DFT results

Si-O bond-breaking step in wet etching of Sn silicate by aqueous HF₂⁻ (cluster model Si(OH)₃-OSn(OH)₃), plus 3 explicit H2O, etchant conc. 1 M, proceeding associatively by ωB97M-V/SMD//B3LYP-D4 (remark: this method missed its lab check; in ωB97M-V/SMD it lies below a neighboring minimum, so is no barrier from that side; includes the metal's uptake of water; the metal may hold too few waters; forms with a further bridge, which can be much lower, were left out) => Gibbs free energy of the second transition state (H transfer) relative to the separated reactants at 25 °C -22.4 kJ mol⁻¹
ZnO, manganese-for-zinc substitution, charge +1, spin 2, about Cs symmetry, nucleus: Zn with 4 O at 1.95 to 2.00 Å, 3.32 Å from the atom with the most spin, mean of 2 alike by PBEsol on HSE06 geometries => ⁶⁷Zn electric quadrupole coupling e²qQ/h 10.7 MHz, integrated spin magnetization in the atom's Voronoi volume 0.011 electrons
pristine Ru(0001), reaction [C4H9S]* + Ru(PhEt)(Et-chd) → [C4H9S]Ru(PhEt)* + Et-chd (Ru(PhEt)(Et-chd) = (1-ethyl-1,4-cyclohexadiene)(ethylbenzene)ruthenium) at a full inhibitor layer of butanethiol (bound by BuSH → C4H9S* + ½ H2; 5.7 per nm²), less one molecule per cell,, cell footprint 1.57 nm², gas pressure set to 10 Pa by transition-state theory on r2SCAN+rVV10 (remark: not checked against measurements; a structure isn't fully relaxed; from a constrained structure, not a true saddle; its electronic state is in doubt; with estimated vibrations) => log₁₀ of the Arrhenius prefactor for the surface reaction starting from the adsorbed state, in s⁻¹, at 250 °C 15.0, log10 of the rate constant from the adsorbed state in s⁻¹ at 250 °C -33.9
α-cristobalite SiO2(101) with 4.9 single silanols per nm², N atom (in C6H18HfN3; bonded to 2 C and Hf; one of 3 alike) of the adsorbed product of the step O-H* + HfCp(NMe2)3 → O-Hf(NMe2)3* + CpH, coverage 0.61 per nm² by r2SCAN+rVV10 (remark: the product may have lower forms) => length of the N–C bond 1.45 angstrom, length of the N–Hf bond 2.03 angstrom, z coordinate relative to the highest non-hydrogen atom of the slab without adsorbate 2.3 angstrom
one Pb atom on free-standing monolayer 1H-WS2 with one S vacancy in the upper face by HSE06+rVV10 on r2SCAN+rVV10 geometries (remark: the same calculation in r2SCAN+rVV10 missed its lab check) => E_sheet + E_free atom − E_sheet+atom at the most stable site 3.28 eV, penetration transition-state energy vs. free atom 5.38 eV, relative energy of the deepest site (zero: adatom on pristine sheet) -2.34 eV, ETS for penetration vs. adatom on the pristine sheet 6.33 eV
AlN(0001) surface with three quarters of its outermost Al atoms capped by OH and the remainder by H₂O, etch step *Al + *OH + HBr(g) → *Al-Br + H2O(g) (HBr turning OH into H2O), A_cell = 1.00 nm² by r2SCAN+rVV10 (remark: one edge is a state of the slab's back; the polar slab has an unscreened field; the surface is metastable, as it has a lower form) => E_HOMO − E_vac of the slab before reaction -6.92 eV, vacuum-aligned LUMO level of the starting slab -3.44 eV
monoclinic ZrHfO₄ (Pc, monoclinic), silicon-for-hafnium substitution complexed with a carbon-for-oxygen substitution, ferroelectric orthorhombic phase with alternating (001) planes of Hf and Zr, q = -2, at the O site neighboring 2 Hf at 2.13–2.25 Å and 2 Zr at 2.13–2.26 Å by DFT-r2SCAN => net Bader charge of one oxygen atom located 3.6 Å from the centre of the defect -1.32 e, net Bader charge of one oxygen atom located 3.9 Å from the centre of the defect -1.33 e, net Bader charge of one hafnium atom located 4.0 Å from the centre of the defect 2.65 e, net Bader charge of one zirconium atom located 4.1 Å from the centre of the defect 2.66 e
rhombohedral GaInZnO₄ (R3m, rhombohedral), oxygen monovacancy (V_O), direction-averaged, ordered crystal model, O site in a 1 Zn/3 In coordination shell, defect charge q = +2, phonon-electron scattering omitted by PBEsol (partly with r2SCAN force constants) + T-matrix and Boltzmann transport (remark: the same calculation in r2SCAN missed its lab check on dopants that give free carriers; the defect's scattering is probably a little low; the real, disordered material conducts heat much less well; a lower structure may have been missed; this charge state may not be the stable one) => defect density required to reduce the lattice thermal conductivity by 10% at room temperature 4.2e+19 cm^-3, defect density required to reduce the lattice thermal conductivity by 50% at room temperature 8.2e+20 cm^-3